r2SCAN+rVV10 with HSE06 band edges predicts that SiC(110) (F4̄3m) grown on perovskite LaLuO₃(001) has a valence band lineup (SiC measured from LaLuO₃) of 2.05 eV and a conduction band lineup (SiC measured from LaLuO₃) of -2.28 eV.